Simulation summary

r2SCAN+U run on SrPbCu4O4 in P-1 finished: formation energy = -1.23 eV/atom
HSEsol run on CdZnSiSe4 in I-4 finished: magnetic moment = 0.00 μB/atom
r2SCAN+rVV10 run on KMnHTe in Cmcm finished: rigidity modulus = 14 GPa, Young modulus = 33 GPa
HISS run on CuSi2P3 in Cc finished: HISS-predicted energy gap = 1.26 eV, computed HISS minimum direct gap minus fundamental gap = 0.00 eV